Calculated properties

DFT-r2SCAN run on RbSr2PuO5 in Immm, #71 finished: hole mass along the a-axis = 1.5 m_e, effective mass of holes in the c direction = 9.3 m_e, b-axis hole effective mass = 31 m_e
DFT-r2SCAN run on ZnP4 in P41212, #92 finished: m* of holes parallel to the (001) plane = 1.0 m_e, effective mass of holes in the c direction = 1.0 m_e
DFT-r2SCAN run on Cs2Pb3F8 in C2/m, #12 finished: effective mass of holes in the c direction = 1.9 m_e, b-axis hole effective mass = 4.6 m_e
DFT-r2SCAN run on Li3Y3ZrO8 in C222, #21 finished: effective mass of holes in the c direction = 2.3 m_e, hole mass along the a-axis = 3.3 m_e, b-axis hole effective mass = 7.3 m_e
DFT-r2SCAN run on KNa2YSi6O15 in Imma, #74 finished: b-axis hole effective mass = 2.2 m_e, hole mass along the a-axis = 2.4 m_e
DFT-r2SCAN run on Y3ScO6 in Cmc21 finished: effective mass of holes in the c direction = 0.98 m_e, b-axis hole effective mass = 12 m_e, hole mass along the a-axis = 16 m_e
r²SCAN+rVV10 run on InGa4S7 in Pmn21 finished: hole mass along the a-axis = 5.2 m_e, effective mass of holes in the c direction = 13 m_e
r²SCAN+rVV10 run on C17H19ClO in P-1 finished: effective hole mass at 16 degrees from the direction perpendicular to the a–c plane = 3.4 m_e, m* of holes at 2° from the a-axis = 24 m_e
r²SCAN+rVV10 run on C19H21NO3 in P1, #1 finished: hole effective mass mh* at 21° to the [101] axis = 11 m_e, hole effective mass mh* at 13° to the [1−1−1] axis = 16 m_e, hole effective mass mh* at 9° to the [11−1] axis = 22 m_e
DFT-r2SCAN run on Mg2(PO4)(OH)·3H2O in P21/c finished: hole effective mass at 20° from the c axis = 7.9 m_e, hole eff. mass (20° from bc-plane normal) = 14 m_e, b-axis hole effective mass = 22 m_e
r²SCAN+rVV10 run on BaSrMgAsP in Cmc21, #36 finished: effective mass of holes in the c direction = 0.39 m_e, hole mass along the a-axis = 0.99 m_e, b-axis hole effective mass = 1.2 m_e
DFT-r2SCAN run on AgBi2F8 in C2/m finished: hole effective mass mh* at 11° to the [101] axis = 2.3 m_e, b-axis hole effective mass = 4.0 m_e, hole effective mass mh* at 15° to the [10−1] axis = 12 m_e
DFT-r2SCAN run on Ca2PuZrN4 in P2/m, #10 finished: m* of holes at 5° from the a-axis = 0.62 m_e, b-axis hole effective mass = 1.4 m_e, hole eff. mass (5° from ab-plane normal) = 3.4 m_e
DFT-r2SCAN run on Ba3CaCuSi6O17 in Ama2, #40 finished: b-axis hole effective mass = 7.8 m_e, effective mass of holes in the c direction = 23 m_e
r²SCAN+rVV10 run on C21H25NO6 in P1, #1 finished: hole effective mass mh* at 5° to the [01−1] axis = 8.4 m_e, m* of holes at 20° from the a-axis = 17 m_e, hole effective mass mh* at 15° to the [1−1−1] axis = 41 m_e
r²SCAN+rVV10 run on Rb2ZnI4 in P21/m, #11 finished: b-axis hole effective mass = 0.33 m_e, m* of holes at 7° from the a-axis = 5.0 m_e, hole eff. mass (7° from ab-plane normal) = 31 m_e